Computed values

- Mg2ZnO3 in C2/m: DFT (PBEsol) theoretical band gap 3.04 eV
- Mg5ZnSSe5 in Pm: PET-OMat-S (machine-learned potential) shear modulus (Hill average) 17.21 GPa, Young's modulus (Hill average) 46.01 GPa, Poisson's ratio (Hill average) 0.337, longitudinal speed of sound in a polycrystal 4.605 km/s, transverse speed of sound in a polycrystal 2.283 km/s, elastic Debye temperature 258.4 K
- Al2ScInN4 in I-4m2: PBE0 theoretical band gap 3.90 eV
- ScMn6Sn6 in P6/mmm, spins alternating (10-11) planes: DFT (PBEsol) net magnetic moment 0.00 μB/atom
- SrAg2Ga in R-3m, in the SrCu2Ga lattice: r2SCAN meta-GGA density of states within about 0.2 eV of the Fermi level 0.412 states/eV per atom, mean Fermi velocity 7.748 10⁵ m/s
- YSc2InN4 in I-4m2, +1.5% biaxial strain in the (001) plane: optB88-vdW theoretical band gap 0.80 eV
- LaYO3 in P3m1, on the lattice of LaScO3: rSCAN theoretical smallest direct gap 4.938 eV
- B4 MgO, -2.4% [1-100] uniaxial strain, lateral dimensions fixed: PBE0@PBE theoretical band gap 5.98 eV; vs experiment: unstrained MgO (rock-salt, Fm-3m): band gap 7.8 eV (approximate)